Li2CaAg2As2 (R-3m), (10-11) surface, 3.7 Å film by PBEsol => density of states within about 0.2 eV of the Fermi level 0.266 states/eV per atom
Y3Cu2 (#65), (100)-oriented surface, 6.6 Å film by HSE06 => density of states within about 0.2 eV of the Fermi level 0.815 states/eV per atom
Ti2VSi6 (C222), (001) surface, 19.4 Å film by PBEsol => density of states within about 0.2 eV of the Fermi level 0.460 states/eV per atom
SrYSb (#139), (001)-oriented surface, 8.6 Å film by r²SCAN => density of states within about 0.2 eV of the Fermi level 1.097 states/eV per atom
CaLaPd2As2 (#164) by vdW-DF3-opt1 => density of states within about 0.2 eV of the Fermi level 0.305 states/eV per atom
InAuZrTe3, (010) film, about 8 Å thick (on the ordered crystal's own axes), with Tl for the outermost In by r²SCAN => density of states within about 0.2 eV of the Fermi level 0.120 states/eV per atom
YVO3 (#62), (001)-oriented surface, 7.8 Å film by r²SCAN => density of states within about 0.2 eV of the Fermi level 0.243 states/eV per atom, spin polarisation near the Fermi level 100 %, largest spin moment on one atom 1.644 μB
L12 Ni3Si, (311)-oriented surface, 6.3 Å film by r²SCAN+rVV10 => density of states within about 0.2 eV of the Fermi level 0.904 states/eV per atom
LaTa2Fe3 (#123), (101)-oriented surface, 11.6 Å film by r²SCAN => density of states within about 0.2 eV of the Fermi level 0.872 states/eV per atom
Zr4Ag (#139), (101)-oriented surface, 9.4 Å film by HISS => density of states within about 0.2 eV of the Fermi level 0.768 states/eV per atom
NiCuS4 (#15), sheet, 1 layer by LDA (remark: doubtful: the average over energy may be far from the value at the Fermi level itself, and can even change the other way) => density of states within about 0.2 eV of the Fermi level 0.520 states/eV per atom
Ir4CuAl5 (P4/mmm) by r²SCAN+D3(BJ) => density of states within about 0.2 eV of the Fermi level 0.180 states/eV per atom
Zr5Ag (#123) by r²SCAN => density of states within about 0.2 eV of the Fermi level 1.045 states/eV per atom
Ag3CuAl2 (P4mm) by HSE06 => density of states within about 0.2 eV of the Fermi level 0.196 states/eV per atom
V3Mo (#63), (110)-oriented surface, 4.9 Å film by r²SCAN+D3(BJ)-ATM => density of states within about 0.2 eV of the Fermi level 1.017 states/eV per atom
FeAuSb4 (P21/c), (010) surface, 12.8 Å film by HSE06 => density of states within about 0.2 eV of the Fermi level 0.316 states/eV per atom, spin polarisation near the Fermi level 11.50 %, largest spin moment on one atom 2.557 μB
B19 MoRh, (001)-oriented surface, 19.1 Å film by PBEsol => density of states within about 0.2 eV of the Fermi level 0.842 states/eV per atom
SrPtGa (#187) by r²SCAN => density of states within about 0.2 eV of the Fermi level 0.557 states/eV per atom, mean Fermi velocity 6.090 10⁵ m/s
Ti4In (#71), (010)-oriented surface, 7.8 Å film by LDA => density of states within about 0.2 eV of the Fermi level 1.792 states/eV per atom
LuPtAl (Pnma), (100) surface, 10.0 Å film by PBEsol (remark: doubtful) => density of states within about 0.2 eV of the Fermi level 0.575 states/eV per atom
YCoGe2 (#63), (100)-oriented surface, 4.1 Å film by LDA => density of states within about 0.2 eV of the Fermi level 0.680 states/eV per atom
FePdP (#129), (100)-oriented surface, 10.8 Å film by r²SCAN+rVV10 => density of states within about 0.2 eV of the Fermi level 0.542 states/eV per atom, spin polarisation near the Fermi level -40.59 %, largest spin moment on one atom 2.477 μB
Ag3Al7 (#12), (110)-oriented surface, 5.8 Å film by r²SCAN (remark: doubtful) => density of states within about 0.2 eV of the Fermi level 0.288 states/eV per atom
HfCuSi2, (100) film, about 7 Å thick, with Ni for the outermost Cu by PBEsol => density of states within about 0.2 eV of the Fermi level 0.527 states/eV per atom
MoPt2SiGe2 (#26), (010)-oriented surface, 9.3 Å film by r²SCAN+rVV10+SOC => density of states within about 0.2 eV of the Fermi level 0.475 states/eV per atom
MnCo3 (P-6m2) by PBEsol (remark: doubtful) => density of states within about 0.2 eV of the Fermi level 1.378 states/eV per atom, mean Fermi velocity 2.680 10⁵ m/s, spin polarisation near the Fermi level 7.26 %, shear modulus (Hill average) 137.4 GPa, Young's modulus (Hill average) 346.4 GPa, elastic constant C11 434.1 GPa
Pt4Cu (#87) by HSE06 => density of states within about 0.2 eV of the Fermi level 0.789 states/eV per atom
Mg2Cu (#70), (010)-oriented surface, 4.5 Å film by BEEF-vdW => density of states within about 0.2 eV of the Fermi level 0.497 states/eV per atom
La2RhSn4 (#38), (010)-oriented surface, 11.5 Å film by HSE06 (remark: doubtful: the cell's symmetry or starting geometry may have kept it from a lower structure) => density of states within about 0.2 eV of the Fermi level 0.550 states/eV per atom
CoPdNi2 (#160), (11-20)-oriented surface, 3.8 Å film by PBEsol => density of states within about 0.2 eV of the Fermi level 1.410 states/eV per atom, spin polarisation near the Fermi level -71.06 %, largest spin moment on one atom 1.987 μB
Y2ZrZn3 (P-3m1) by AM05 => density of states within about 0.2 eV of the Fermi level 1.034 states/eV per atom
Y3FeAg, (010) film, about 8 Å thick (on the ordered crystal's own axes), with Zn for the outermost Ag by PBEsol => density of states within about 0.2 eV of the Fermi level 1.069 states/eV per atom